A Si atom (bonded to 1 O at 1.62 Å, 1 F at 1.64 Å and 2 Si at 2.34 to 2.38 Å; bonded to the added F; 0.4 Å into the Si0.75Ge0.25 from the Si0.75Ge0.25/SiO2 interface at the channel's upper face) at an O vacancy with added 2 F (charge 0; 0.2 Å into the Si0.75Ge0.25 from the Si0.75Ge0.25/SiO2 interface at the channel's upper face) in a stack of HfO2/SiO2 on (001) Si0.75Ge0.25 coherently strained to silicon was studied in PBEsol ΔSCF on HSE06 geometries (remark: atoms' shifts narrowly missed their lab check; one small model of the interface; the alloy is an ordered stand-in; the frozen core made Si's shifts 12% too large in test molecules), where its Si 2p chemical shift relative to the same atom in the absence of the defect equals 0.40 eV, its Si 2p binding-energy shift excluding final-state screening, vs. the same atom with no defect equals 0.41 eV and its final-state term of ΔEB(Si 2p) relative to the same atom in the defect-free model equals -0.01 eV.

A free-standing 1.14 nm thick (110) film of TiSi2 (Cmcm) (20 atomic layers, both faces Si-terminated and cut 0.40 Å above the next Si layer, 300 K, current along [001]) was studied in r²SCAN (remark: not checked against measurements), where its ballistic Landauer conductance per unit width at μ − EF = -0.2 eV equals 5.08 G₀/nm, its ballistic Landauer conductance per unit width at μ − EF = -0.1 eV equals 4.35 G₀/nm, its ballistic Landauer conductance per unit width at μ − EF = +0.1 eV equals 3.59 G₀/nm and its ballistic Landauer conductance per unit width at μ − EF = +0.2 eV equals 3.76 G₀/nm.

an unsupported (111) nanosheet comprising 6 cationic layers of orthorhombic Pca21-Hf0.5Zr0.5O2 (polar axis c, Hf and Zr in alternate planes, with 1 × (OH⁻ added on the positive face and H⁺ added on the negative face), doped with 1 Sr for Hf and 1 O vacancy per 45 Å² cell, dopants in the outermost cation layer at the polarization's negative face) was studied in r2SCAN+rVV10 (remark: not checked against measurements; includes a lasting rearrangement of the host; sensitive to the arrangement of H; the k-mesh can miss a band edge), where its ionization potential of the positively poled surface equals 6.58 eV, its ionization energy of the negative polar surface equals 5.12 eV, its E_vac − E_CBM at the positive polar face equals 2.72 eV, its electron affinity of the negative polar surface equals 1.26 eV and its calculated electronic band gap (counting any surface states) equals 3.85 eV.

Within harmonic transition-state theory on RPBE//rev-vdW-DF2, the surface reaction SiHCl3* → SiCl3* + H* over CoSi(100) (Co/Si termination) at an iPr-amd coverage of 1.3 per nm² (1.56 nm² cell, iPr-amd: N,N'-diisopropylacetamidinate) (remark: may be too fast, as any rise to the separated fragments isn't counted; the reactant is unbound in this method, so this means little) is found to have a decadic logarithm of the forward rate coefficient in s⁻¹ at 200 °C of 7.4, a decadic logarithm of the forward rate coefficient in s⁻¹ at 300 °C of 8.3 and a decadic logarithm of the forward rate coefficient in s⁻¹ at 400 °C of 9.0.

Within PBEsol on r2SCAN geometries, a substitutional Ru impurity at the Al site in Au-Al compound AuAl2 (No. 225) (rich limits set by the pure elements or spontaneous vacancies, ignoring other compounds) (remark: not checked against measurements) is found to have a defect formation energy of dissolved Ru, Au-rich chemical potentials, bulk Ru reference of 1.57 eV and a defect formation energy of dissolved Ru, Al-rich chemical potentials, bulk Ru reference of 2.25 eV.

Within HSE, a substitutional Hf impurity at the Y site next to an Y vacancy defect in cubic Y2O3 (No. 206) (in the lowest form on its migration path) (remark: a rival form or path lies close; not checked against measurements) is found to have a relaxation volume for q = -2, EF at the VBM of 2.9 Å^3 and a relaxation volume (charge state -2, electron reservoir at the CBM) of -6.4 Å^3.

a (001)-stacked superlattice of perovskite-structured SrTiO3 and SrZrO3 (1 and 3 cation planes in turn, stress-free, space group Pc, pseudocubic axes a ≤ b) was studied in GGA-PBEsol (remark: the same calculation in r2SCAN+rVV10 missed its lab check; the cell is polar, so this may be a frozen ferroelectric's response; its force constants are noisier than usual; omits the quantum motion that keeps real SrTiO3 non-polar), where its frequency of the soft mode polarized along a equals 141 cm-1, its polar soft-mode frequency ωSM along b equals 141 cm-1, its frequency of the c-polarised soft phonon equals 57 cm-1, its soft-mode fraction of the ionic dielectric constant along a equals 0.06, its relative contribution of the soft mode to the lattice dielectric constant along b equals 0.06 and its relative weight of the soft mode in the phonon part of the permittivity (E ∥ c) equals 0.12.

Within LAK on r2SCAN geometries, a Zn atom (bonded to 4 O at 1.93 to 2.02 Å) in amorphous In-Ga-Zn oxide (In:Ga:Zn = 5:1:3) (defect-free, quenched sample 5) (remark: such values missed their lab check; a learned potential made the glass; the sign means little, as η is near 1) is found to have an electric quadrupole interaction constant C_Q(⁶⁷Zn) of -22.4 MHz.

The etch step (*Ge)Ge(OH)3 + H2O(g) + NH3(g) → *GeH + Ge(OH)4(g) + NH3(g) (H2O breaking the last Ge-Ge back bond, with NH3 as the proton's relay; once the site has reacted with 2 H2O) on hydrogen-passivated Ge(100)-2×1 surface with one hydrogen atom on each dimer atom (1.28 nm² cell) was studied in r2SCAN+rVV10 (remark: may include the relief of strain in an etched pit), where its outward dipole difference per cell, μ_final − μ_initial, between the surfaces after and before the step, with any gaseous product desorbed equals -0.03 e Å.

Within RPBE, a regular Si-Si bond near the SiO2/Si(001) interface (model 3) (1.6 Å into the Si from interface 1, total charge 0, reaction: Si-Si + NH3 → Si-NH2 + H-Si) (remark: one path at one site in one model; not checked against measurements) is found to have a formation energy of the initial state from the neutral site and gas-phase NH3 of 0.68 eV and an energy of the final state with respect to the neutral site plus free NH3 of 1.92 eV.

The reaction O-H* + InCp → O-In* + CpH (first ligand exchange) on hydroxylated HfO2(-111) of the monoclinic phase, with 2.3 terminal and 2.3 bridging OH groups per nm² (1.31 nm² cell) was studied in RPBE//r2SCAN+rVV10 (remark: r2SCAN+rVV10 missed its lab check on barriers; other bonds change too), where its activation energy from the adsorbed state equals 0.79 eV, its TS energy relative to isolated reactants equals 1.12 eV, its reverse barrier from the adsorbed products equals 0.67 eV and its overall ΔE‡ including the desorption step (greatest rise from any state to any that follows it) equals 1.12 eV.

Within HSE, a substitutional Mg impurity at the Si site next to Si on the N site in β-Si3N4 (in its lowest form at each charge) (remark: not checked against measurements) is found to have a relaxation volume for q = +1, EF at the VBM of 2.4 Å^3, a relaxation volume (charge state +1, electron reservoir at the CBM) of 4.7 Å^3, a ∂E^f/∂ε_biax, (001) plane, tensile ε > 0, q = +1, EF = VBM of -183 meV/%, a dE_f/dε for uniaxial stress ∥ [100] (ε > 0 in tension, q = +1, EF = E_VBM, min. over orientations) of -107 meV/% and a formation energy change per unit tensile strain under [100] uniaxial stress, highest value over orientations, q = +1, EF at the valence band maximum of 1 meV/%.

A Ti interstitial in Dy2O3 (dysprosium oxide) (No. 206) was studied in HSE, where its shortest Ti–O bond length, q = +4 equals 1.80 Å, its shortest Ti–O bond length, q = +3 equals 1.99 Å, its shortest Ti–O bond length, q = +2 equals 2.17 Å, its shortest Ti–O bond length, q = +1 equals 2.25 Å, its shortest Ti–O bond length, q = -1 equals 2.19 Å and its shortest Ti–O bond length, q = -2 equals 2.16 Å.

Within HISS, Au on a lattice site next to a Cr interstitial in Si (net spin 3 μB at charge 0 and 4 μB at charge -1) is found to have a generalized coordinate change ΔQ, charge states 0/-1 of 1.84 amu^½ Å and a max. atomic displacement, 0/-1 of 0.09 Å.

Within HSE06 ΔSCF on r2SCAN geometries, a Zn atom (with a share of the trapped electrons; neighbours O at 1.92, 2.04 and 2.14 Å; nearest metal Ga at 2.35 Å; 2.36 Å from the defect) at an O vacancy holding one H (charge -1; as H on metal; the missing O was bonded to 2 Ga and 1 Zn; nearest metals Ga at 1.8 Å, Ga at 1.8 Å, Zn at 2.4 Å, Zn at 3.0 Å and Zn at 3.3 Å) in amorphous GaZnO_x (Ga/Zn = 1/1) (remark: not checked against measurements; a learned potential made the glass; metals trap two of the electrons; without the cell's charged background, about 0.2 eV higher per unit of positive charge) is found to have a Zn 2p chemical shift in binding energy, referenced to the average of all Zn sites in the defect-free film of -0.11 eV.

F on N's site near the interface of Al2O3 on GaN(0001) (6.2 Å into the GaN from interface 1, the Ga face, (0001), of GaN against Al2O3) was studied in TASK (remark: one site in one model; shallow levels aren't counted), where its lowest-energy charge state with the Fermi level at the GaN valence band edge equals 2 e and its stable charge q at the GaN conduction-band edge Fermi level position equals 0.00 e.

Within r²SCAN, Si diffusion via vacancies in VN (vanadium nitride) (No. 187) (on N's site, paired with a vacancy of N) (remark: a structure wasn't relaxed in its final electronic state) is found to have a QTAIM (Bader) net atomic charge of Si at the saddle point of -0.32 e, a magnetic moment of Si at the transition state of 0.01 Bohr magnetons, a relaxation volume at the saddle point of 14.0 Å^3, a shortest Si-V interatomic distance at the saddle point of 2.18 Å and a shortest Si-N interatomic distance at the saddle point of 2.67 Å.

A Ga atom (neighbours O at 1.78, 1.79, 1.83 and 1.93 Å; nearest metal In at 3.02 Å; 2.43 Å from the defect) at interstitial H (charge +1; as a hydroxyl; nearest metals Ga at 2.2 Å, Ga at 2.4 Å, Ga at 2.7 Å, Ga at 2.7 Å and Ga at 2.8 Å) in amorphous In-Ga oxide (In:Ga = 1:2) was studied in r²SCAN (remark: not checked against measurements; a learned potential made the glass; includes a lasting rearrangement of the glass; without the cell's charged background, about 0.2 eV higher per unit of positive charge; with the core hole its sign may differ), where its initial-state Ga 1s core-level binding energy shift relative to the Ga average in the defect-free film equals 0.03 eV and its initial-state gallium 1s core-electron binding energy minus that of the same atom without the defect equals 0.42 eV.

Within LAK on r2SCAN geometries, an O atom (bonded to 2 In and 1 Ga at 1.88 to 2.18 Å) in amorphous mixed oxide of indium, gallium and zinc in the atomic proportions 2:3:1 (defect-free, quenched sample 3) (remark: such values missed their lab check; a learned potential made the glass) is found to have a C_Q(¹⁷O) of 3.35 MHz.

An O atom (bonded to 3 Ga; 3.50 Å from the defect) at an O vacancy (charge 0; the missing O was bonded to 2 Ga and 1 Zn; nearest metals Ga at 1.4 Å, Ga at 1.6 Å, Zn at 2.4 Å, Ga at 3.1 Å and Ga at 3.3 Å) in amorphous GaZnO_x (Ga/Zn = 2/1) was studied in LAK on r2SCAN geometries (remark: such values missed their lab check; a learned potential made the glass), where its C_Q(¹⁷O) equals 4.80 MHz.

The band of the bend of OH bonded to two La (the highest in wavenumber of 3 such; one mode per cell) at the reacting site before the step O-H* + HfCl4 → O-HfCl3* + HCl on hydroxylated (0001) face of La2O3 in the hexagonal phase with an areal density of 10.0 OH per nm² (1.2 nm² cell) was studied in GGA-PBEsol (remark: not checked against measurements; one of several forms of this termination; rough, from few k-points), where its in-plane infrared intensity Ix + Iy per cell equals 220 km/mol.

A substitutional Nb impurity at the Sb site in BiSbTe3 (No. 10) (an ordered alloy) was studied in r2SCAN+rVV10, where its shortest Nb–Te bond length, q = -1 equals 2.86 Å and its off-center displacement of Nb (charge state -1) equals 0.11 Å.

Li_W in a-Ru46W28N26 (mean over sites) was studied in RPBE on r2SCAN geometries (remark: not checked against measurements; a learned potential made the glass; only 2 sites gave a value), where its substitution energy with bulk Li and bulk W as reference states equals 0.22 eV.

Within PBEsol on HSE06 geometries, Ge on Zr's site next to Nb on Zr's site in monoclinic ZrO2 (P21/c) (charge 0, spin 1/2, about C1 symmetry, nucleus: O with 1 Ge at 1.84 Å and 2 Zr at 2.12 to 2.16 Å, 1.84 Å from the atom with the most spin) (remark: this charge is never the stable one) is found to have an a_iso(¹⁷O) of -60.5 MHz, an anisotropic part b of the ¹⁷O hyperfine interaction (A∥ = a_iso + 2b) of -12.4 MHz, a ¹⁷O quadrupole coupling constant of -4.42 MHz and a ∫(ρ↑ − ρ↓) dV over the atom's Voronoi cell of 0.080 electrons.